At the r2SCAN level, a Si vacancy near the interface of nitrided SiO2 on the polar faces of 4H-SiC (6.4 Å into the 4H-SiC from interface 2, the C face, (000-1), of 4H-SiC against nitrided SiO2, at a site bonded to 4 C) (remark: one site in one model; the defect moves or rebonds away from this site; the same calculation in HSE06 missed its lab check) shows a thermodynamic transition level ε(+2/+1) relative to the 4H-SiC valence band maximum of 0.95 eV, a thermodynamic transition level ε(+1/0) relative to the 4H-SiC valence band maximum of 1.65 eV and a thermodynamic transition level ε(0/-1) relative to the 4H-SiC valence band maximum of 1.17 eV.

At the HSE06 level, an O vacancy with added H near the interface of Al2O3 on 4H-SiC(0001) (0.8 Å into the amorphous Al2O3 from interface 1, the Si face, (0001), of 4H-SiC against Al2O3) (remark: one site in one model; one charge is only metastable; the glass itself may hold the carrier; this method missed its lab check) shows a thermodynamic transition level ε(+1/0) relative to the 4H-SiC valence band maximum of 3.38 eV.